First-principles data

Formula  Symmetry  Case  Functional  Result
Ta2W2Ru  #139  -  vdW-DF2  formation energy per atom -0.21 eV/atom
RbCrF6  R-3  -2.4% biaxial strain in the (0001) plane  r²SCAN  lowest Γ-point phonon frequency excluding acoustic modes (imaginary reported as negative) -450.3 1/cm
Ga5P2As3  #44  -  GGA-PBEsol  orientationally averaged effective hole mass (harmonic average) 0.142 mₑ; Voigt–Reuss–Hill shear modulus 47.01 GPa; Young's modulus (Voigt–Reuss–Hill average) 116.7 GPa; ν_H 0.241; estimated Vickers hardness (empirical correlation) 7.099 GPa
TiVTaS6  #156  lattice fixed to that of TiSnTaS6  r2SCAN+D3(BJ)  net spin moment 0.12 μB/atom